Calculated properties

| crystal | symmetry | functional | reflectivity at 450 nm [%] | reflectivity at 550 nm [%] | reflectivity at 633 nm [%] | reflectivity at 650 nm [%] |
|---|---|---|---|---|---|---|
| SrCa2Ag6 | P6/mmm | DFT (r2SCAN) | 70 | 69 | 68 | 68 |
| Au₅MgGe | P4/mmm, no. 123 | DFT (r2SCAN) | 53 | 71 | 75 | 76 |